Calculated properties

r²SCAN predicts that Rh3ScSi2 [Imma, orthorhombic] has a shear modulus of 96.6 GPa, a Young's modulus of 246 GPa, a Poisson ratio of 0.27, a density of 7.47 g/cm³, a hydrostatic bulk modulus of 175 GPa and a universal anisotropy index of 0.17. r²SCAN gives BiCa2H [P4/nmm, tetragonal] a nearest neighbours (Ca–H) of 2.30 Å and a nearest neighbours (Bi–H) of 3.19 Å.